{"compound": "F loss from SiF₃N(CH₃)₂* to give SiF₂N(CH₃)₂* and F* on the Si-terminated (210) facet of HfSi (axis convention b < c < a)", "method": "optB88-vdW//rev-vdW-DF2", "remark": "the same calculation in rev-vdW-DF2 missed its lab check; the barrier may be too low, as DFT didn't follow the whole path; DFT didn't follow the whole path", "activation barrier from the adsorbed reactant [eV]": 0.20, "energy of the transition state relative to the gas-phase reactant [eV]": -0.81}
{"compound": "monoclinic HfO₂(010) sandwiched between TiN(001) electrodes", "system": "N atom (bonded to 5 Ti at 2.01 to 2.11 Å; 2.2 Å from the defect's centre; 2.0 Å into the electrode from the electrode's outer plane) at a Ti vacancy (4.2 Å into the electrode from the electrode's outer plane) in a stack", "method": "LAK ΔSCF on r²SCAN geometries", "remark": "atoms' shifts narrowly missed their lab check; one small model of the interface; the stack has a lower, rebuilt form", "core-level N 1s binding energy (from the Fermi level, calibrated to one measured line) [eV]": 396.54, "core-level N 1s binding-energy shift (relative to the mean line inside the electrode without the defect) [eV]": -0.43}
{"compound": "h-BN", "space_group": "P6₃/mmc, no. 194", "system": "nitrogen–hydrogen complex (N_{B}–Hᵢ), at the measured lattice, charge 0, spin 1/2, about Cs symmetry, nucleus: B with 3 N at 1.45 to 1.48 Å, 2.51 Å from the atom with the most spin, mean of 2 alike", "method": "PBEsol on HSE06 geometries", "isotropic ¹¹B hyperfine coupling a [MHz]": 9.45, "axial ¹¹B hyperfine coupling b (A∥ = a + 2b) [MHz]": 3.09, "quadrupole coupling eQVzz/h of ¹¹B [MHz]": 3.11, "net spin on the atom (in its Voronoi cell) [electrons]": 0.043}
{"compound": "amorphous ZrF₄", "system": "reaction Zr* + 4 F* + 2 H2(g) → Zr vacancy + ZrH2F2(g) + 2 HF(g) at a top Zr atom (originally bonded to 6 F), 1.39 nm² cell", "method": "r²SCAN+rVV10", "remark": "this method missed its lab check on which materials etch; one site of one small amorphous model", "overall reaction energy per atom removed [eV]": 7.60}